Simulation summary

When a chalcopyrite-type LiPN2(110) slab (outermost layer N, subsurface LiP, from the bulk band edges) is calculated with DFT-HSE06, the conduction band minimum below the vacuum level is 2.29 eV.